Simulation summary

CaGa2P2 (P63/mmc) / G₀W₀@r2SCAN, with spin-orbit coupling where it matters, at 300 K / DOS mass of holes mdh from G0W0 quasiparticle bands: 0.27 mₑ
YGeH (Cmcm) / DFT-r2SCAN / bulk elastic modulus: 84 GPa
CaCu₃Fe₂Sb₂O₁₂ (Pn3̄), double counting: following, kelvin: 600 / PBEsol+DMFT at 600 K / magnetic-ion share of the DMFT DOS at the gap edge where that share is smaller (0 if gapless or if a wide band sets the gap): 3 %
Y₆TaO₁₂ (R3̄) / r2SCAN+rVV10, for the best-conducting or the mean polarisation / lowest plasmon excitation energy (polarization-averaged or polarized along the best-conducting direction): 1.03 eV